Simulation summary

Crystal  System  Theory  Remark  Stable charge state (E_F at VBM of monoclinic ZrO2) [e]  Lowest-formation-energy charge state for E_F at the conduction band edge of m-ZrO2 [e]
V_O near the interface of m-ZrO2 (001) over amorphous SiO2  0.6 Å into the amorphous SiO2 from interface 2, at a site bonded to 1 Si + 1 Zr  TASK  one site in one model; shallow levels aren't counted  2  -1